First-principles data

Calculations on an O atom (bonded to 3 Ga; 3.24 Å from the defect) at interstitial H (charge +1; as a hydroxyl; nearest metals Ga at 2.4 Å, Ga at 2.6 Å, In at 2.7 Å, Ga at 2.9 Å and Ga at 3.6 Å) in amorphous In-Ga oxide (In:Ga = 1:5) with r2SCAN (remark: not checked against measurements; a learned potential made the glass; without the cell's charged background, about 0.2 eV higher per unit of positive charge; with the core hole its sign may differ) yield an initial-state O 1s binding-energy shift (relative to its element's mean in the defect-free film) of 0.15 eV and an initial-state O 1s binding-energy shift (relative to the same atom without the defect) of 0.04 eV.